Within r2SCAN+SOC, TiTa2C3 (C2/m) is found to have a computed Eg of 0.00 eV. Within HSE06, HfNi6Al (P4/mmm) is found to have a ΔEf of -0.44 eV per atom. Within vdW-DF2, ZnN2F2 (C2/m) is found to have an electron band mass of 0.79 m_e. Within PET-MAD-S 1.6 (machine-learned potential), TaNb5As2P4 (P1) is found to have an arithmetic mean of the Voigt and Reuss shear moduli of 96.78 GPa, a modulus of elasticity (Hill average) of 243.2 GPa, a highest Γ-point phonon frequency of the simulation cell of 371.0 cm⁻¹, a mixing enthalpy with respect to Fdd2 Nb3AsP2 and Fdd2 Ta3AsP2 of -0.250 meV per atom, a ν_VRH of 0.256 and a polycrystalline longitudinal elastic wave velocity vl of 6.183 km s⁻¹.